Calculated properties

With r²SCAN, we obtain for Au4Ge2Zr3 [P-62m, No. 189] a resistivity–mean free path product along the worst axis of 36.6 ×10⁻¹⁶ Ω m².

With r²SCAN, we obtain for In3LaY [Cmcm, No. 63] a resistivity–mean free path product along the worst axis of 51.4 ×10⁻¹⁶ Ω m² and a current spin polarisation P of 14 %.

Calculations on Nb5Pd2Ta4 [P-1, No. 2] with r²SCAN yield a resistivity–mean free path product along the worst axis of 17.4 ×10⁻¹⁶ Ω m².

With r²SCAN, we obtain for GePRu2Y [I4mm, No. 107] a resistivity–mean free path product along the worst axis of 20.6 ×10⁻¹⁶ Ω m².

Calculations on GaS2SeY4 [P2/m, No. 10] with r²SCAN yield a resistivity–mean free path product along the worst axis of 26.7 ×10⁻¹⁶ Ω m².

Calculations on Bi2Sc6SnTe3 [C2/m, No. 12] with r²SCAN+rVV10 yield a resistivity–mean free path product along the worst axis of 24.5 ×10⁻¹⁶ Ω m².

With r²SCAN, we obtain for InIr2La3Mg3 [P-62m, No. 189] a resistivity–mean free path product along the worst axis of 35.8 ×10⁻¹⁶ Ω m².

With r²SCAN, we obtain for Ge5La5Pd2 [C2/m, No. 12] a resistivity–mean free path product along the worst axis of 45.7 ×10⁻¹⁶ Ω m².

Calculations on CaRhGa [Pnma] with r²SCAN yield a resistivity–mean free path product along the worst axis of 38.3 ×10⁻¹⁶ Ω m².

With r²SCAN, we obtain for CoFe4Ir [C2/m, No. 12] a resistivity–mean free path product along the worst axis of 12.3 ×10⁻¹⁶ Ω m² and a current spin polarisation P of 48 %.

Calculations on AlGeHf2 [P21/m, No. 11] with r²SCAN yield a resistivity–mean free path product along the worst axis of 29.7 ×10⁻¹⁶ Ω m².

With r²SCAN, we obtain for Au8Cu2Zn [C2/m, No. 12] a resistivity–mean free path product along the worst axis of 10.2 ×10⁻¹⁶ Ω m².

With r²SCAN, we obtain for Al6AuNi5 [Cmmm, No. 65] a resistivity–mean free path product along the worst axis of 9.05 ×10⁻¹⁶ Ω m².

With r²SCAN, we obtain for Mg3Rh2Ga4 [C2/m] a resistivity–mean free path product along the worst axis of 18.5 ×10⁻¹⁶ Ω m².

With r²SCAN, we obtain for Ga2ZnZr2 [C2/m, No. 12] a resistivity–mean free path product along the worst axis of 23.7 ×10⁻¹⁶ Ω m².

Calculations on Al2InLa2 [P4/mbm, No. 127] with r²SCAN yield a resistivity–mean free path product along the worst axis of 23.1 ×10⁻¹⁶ Ω m².